{"compound": "Co₃MnN₄", "space_group": "I-42m", "method": "r2SCAN meta-GGA", "volume [Å³ per atom]": 9.9}
{"compound": "ZrMn6Ge6", "space_group": "Immm", "method": "r2SCAN meta-GGA", "magnetic moment [μB per atom]": 1.05}
{"compound": "Cu₉O₈", "space_group": "Pmmm", "method": "r2SCAN meta-GGA", "volume [Å³ per atom]": 10.9}
{"compound": "TbCuAl", "space_group": "Imma", "method": "r2SCAN meta-GGA", "volume [Å³ per atom]": 18.3}
{"compound": "BaSr2SiO5", "space_group": "I4/mcm", "method": "r2SCAN meta-GGA", "density [g/cm³]": 5.22, "cohesive energy [eV/atom]": 5.94}
{"compound": "RhP₃H₆", "space_group": "R-3c", "method": "HSE06 hybrid DFT", "theoretical band gap [eV]": 1.74}
{"compound": "Na₂₃Tb₃Mn₁₀O₃₆", "space_group": "P1", "system": "species: O2", "method": "r2SCAN+U", "energy to give off O2 [eV per molecule]": 4.89, "mass that the first step gives off as O2 [%]": 3.8}
{"compound": "YBiMn₂O₆", "space_group": "R3", "method": "r2SCAN+U", "magnetic moment [μB per atom]": 0.80}
{"compound": "KMg₄BiAs₂", "space_group": "R-3m", "method": "HSE06 hybrid DFT", "theoretical least direct gap [eV]": 1.52}
{"compound": "RbIF₆", "space_group": "Fm-3m", "method": "r2SCAN meta-GGA", "volume [Å³ per atom]": 27.7}
{"compound": "Cs4CuO4", "space_group": "P-1", "method": "r2SCAN meta-GGA", "theoretical least direct gap [eV]": 0.88}
{"compound": "NaSn₂IrS₆", "space_group": "C2/m", "method": "DFT (PBE)", "density [g/cm³]": 4.30, "energy above competing phases [meV/atom]": -80}
{"compound": "CrSiP₂", "space_group": "C2", "method": "r2SCAN meta-GGA", "formation energy [eV per atom]": -0.22}
{"compound": "Ta3O7F", "space_group": "Cmm2", "method": "DFT (PBEsol)", "volume [Å³ per atom]": 12.0}
{"compound": "CsCuTe₄", "space_group": "Cmcm", "method": "DFT (PBE)", "volume [Å³ per atom]": 36.0}
{"compound": "KNa5Bi2", "space_group": "R3m", "method": "r2SCAN+rVV10", "formation energy [eV per atom]": -0.48}
{"compound": "CsBaSb", "space_group": "Pnma", "method": "HSE06 under pressure (with r2SCAN's cells and pressures)", "HSE06 gap's slope with the logarithm of the volume [eV]": -2.87, "least direct HSE06 gap's slope with the logarithm of the volume [eV]": -2.87}
{"compound": "spinel LiTi₂O₄", "method": "DFT (PBEsol)", "magnetic moment [μB per atom]": 0.00}
{"compound": "Sr₂PBr", "space_group": "R-3m", "method": "HSEsol", "theoretical band gap [eV]": 2.16}
{"compound": "LaY₂C", "space_group": "R-3m", "method": "DFT (PBE)", "formation energy [eV per atom]": -0.18}
{"compound": "ThAl3", "space_group": "P63/mmc", "lab value": "formation enthalpy = -26.7 kcal/mol (298 K)", "method": "r2SCAN meta-GGA", "formation energy [eV per atom]": -0.43}
{"compound": "cesium nitrite (CsNO₂)", "space_group": "Amm2", "method": "r2SCANh", "volume [Å³ per atom]": 20.4}
{"compound": "NaZnBi", "space_group": "P6₃mc", "method": "r2SCAN meta-GGA", "formation energy [eV per atom]": -0.29}
{"compound": "KMn₄AsSe₃", "space_group": "Amm2", "method": "HSE06 hybrid DFT", "theoretical band gap [eV]": 2.44}
{"compound": "PtGaI₅Cl₂", "space_group": "P-1", "method": "r2SCAN+D4", "volume [Å³ per atom]": 35.2}
{"compound": "LiCoNbO₄", "space_group": "Cmc2₁", "method": "r2SCAN+U", "volume [Å³ per atom]": 10.9}
{"compound": "EuTmCuTe₃", "space_group": "Cmcm", "method": "DFT (PBE)", "formation energy [eV per atom]": -1.16}
{"compound": "LiMgF₃", "space_group": "Im-3", "method": "r2SCAN meta-GGA", "theoretical band gap [eV]": 8.22}
{"compound": "Ra₂AcNbO₆", "space_group": "C2/m", "method": "r2SCANh", "theoretical band gap [eV]": 4.34}
{"compound": "lanthanum molybdenum sulfide (LaMo₆S₈)", "space_group": "R-3", "method": "DFT (PBE)", "volume [Å³ per atom]": 18.8}
{"compound": "Li₄ReO₅", "space_group": "I4/m", "method": "r2SCAN meta-GGA", "shear modulus [GPa]": 69.1, "Young's modulus [GPa]": 164}
{"compound": "CoI6", "space_group": "I-4", "method": "r2SCAN+U", "density [g/cm³]": 2.85}